Calculated properties

PBEsol on r²SCAN geometries run on Ta4N3 (space group I4/mmm), Hf on Ta's site, vacancy-ordered rock-salt structure, the lowest of the inequivalent sites (remark: not checked against measurements) finished: heat of solution of hafnium (references: bulk Hf and bulk Ta) = -1.16 eV
r²SCAN on r²SCAN+rVV10 geometries run on bare Mo(110) surface, C atom (bonded to 3 H and Si) of intact adsorbed SiMeCl3, surface coverage 0.89 nm⁻² (remark: at best metastable, as a reacted form is lower) finished: ground-state Bader charge of C = -0.83 e, q_Bader(C) with the core hole (hole charge included) = -1.51 e, Bader electron gain ΔN of the adsorbate in response to core ionization (overestimates the transferred charge) = 0.47
rev-vdW-DF2 run on reaction Ir(EtCp)(cod)* + O* → Ir(cyclo[C(CHCH3)CHCHCHCH])(cod)* + OH* on Ir(211), cod: 1,5-cyclooctadiene (remark: this method missed its lab check; an adsorbate's ring lies on the surface, and has nearly left its metal; a lower path, on which other bonds change too, may exist; the barrier may be far too high, as the path may not begin at the reactant's lowest pose) finished: activation energy relative to the separately adsorbed reactants = 1.80 eV
BEEF-vdW on rev-vdW-DF2 geometries run on bare TiN(100), ordered monolayer of the alcohol C8H18O (R-OH → RO* + ½ H2, R = octyl), 3.74 molecules per nm², 1 per cell (remark: this kind of calculation missed its lab check; such changes were mostly too negative) finished: WF shift vs. uncoated substrate = 0.14 eV